When the recoil ejection of Cl from the surface of Si(111), with one H on each top Si atom, then modified (added HCl: 2.6 per nm²) (kick along the outward normal to the Cl atom, which has 1 Cl-Si bond to the surface and is outermost, 1.15 nm² cell at 0 K) is calculated with PBEsol on r2SCAN geometries (remark: the same calculation in r2SCAN missed its lab check on differences between elements' cohesive energies), the rigid dissociation energy for loss of neutral Cl (no atoms relaxed) is 4.70 eV.